Simulation summary

We ran r²SCAN on tetragonal SnLi8 (I4/mmm, No. 139) and found that its electronic density of states near the Fermi level (within about 0.2 eV) is 0.335 states/eV per atom.

We ran rigid-ion Morse (force field) on Ca4Zr3O10 (I4/mmm) (remark: without LO-TO splitting) and found that its highest-frequency Γ mode without LO–TO splitting is 940 cm-1.

When Mg3Hg3Se5Te (P3m1) is calculated with r2SCAN0, the calculated band-gap energy is 0.98 eV.

When MoO3-II (P21/m) (-1.5% biaxial strain in the (001) plane) is calculated with r2SCAN+rVV10, the maximum distance from Mo to its first-shell neighbors is 1.922 Å and the strain component in the direction normal to (001) is 2.206 %.

When NaCuMnSe2 (Cm) (+0.8% biaxial strain in the (001) plane) is calculated with PBEsol+DMFT, the largest long-lived d-shell local moment in the paramagnetic state is 4.754 Bohr magnetons and the largest instantaneous d-shell magnetic moment is 4.780 Bohr magnetons.

When cubic Ag3PO4 (P-43m, No. 215) is calculated with GGA-PBEsol, the electronic density of states near the Fermi level (within about 0.2 eV) is 0.102 states/eV per atom.

When monoclinic Pd4Zr2HfAs4 (Pm, No. 6) is calculated with PET-MAD-S 1.6 (machine-learned potential), the E_f is -0.88 eV/atom.

When tetragonal Al5P2AsSb2 (I-4m2, No. 119) is calculated with PBEsol+D3, the E_f is -0.32 eV/atom.